At the r2SCAN + a Boltzmann-Landauer line model level, a polycrystalline CsCl-type RuAl interconnect line with a 0.5 nm nonconducting liner (AR = 2 (depth/width), T = 295 K, fully diffuse walls (p = 0), grain size equal to line width) (remark: not checked against measurements; some of the line model's inputs missed their lab checks; the comparison may favor copper; the grain boundaries' resistance may not be converged; a grain boundary is taken without spin, though a magnetic state lies lower; another form of a grain boundary would change it) shows a ratio of its resistance to that of a Cu line with a 2 nm liner (10 nm wide trench) of 1.46, a ratio of its resistance to that of a Cu line with a 2 nm liner (20 nm wide trench) of 2.38 and a ratio of its resistance to that of a Cu line with a 2 nm liner (50 nm wide trench) of 3.18.
At the r2SCAN + a Boltzmann-Landauer line model level, a polycrystalline C54 TiSi2 interconnect line with a 0.5 nm nonconducting liner (AR = 2 (depth/width), T = 295 K, fully diffuse walls (p = 0), grain size equal to line width) (remark: not checked against measurements; some of the line model's inputs missed their lab checks; the comparison may favor copper) shows a ratio of its resistance to that of a Cu line with a 2 nm liner (10 nm wide trench) of 2.31, a ratio of its resistance to that of a Cu line with a 2 nm liner (20 nm wide trench) of 3.80 and a ratio of its resistance to that of a Cu line with a 2 nm liner (50 nm wide trench) of 5.14.
According to r2SCAN + a Boltzmann-Landauer line model, a polycrystalline fcc Ir interconnect line with 1 nm of nonconducting liner (AR = 2 (depth/width), T = 295 K, fully diffuse walls (p = 0), grain size equal to line width) (remark: not checked against measurements; some of the line model's inputs missed their lab checks; the comparison may favor copper; the functionals differ widely on the bulk resistivity) has a ratio of its resistance to that of a Cu line with a 2 nm liner (10 nm wide trench) of 0.940, a ratio of its resistance to that of a Cu line with a 2 nm liner (20 nm wide trench) of 1.45 and a ratio of its resistance to that of a Cu line with a 2 nm liner (50 nm wide trench) of 2.00.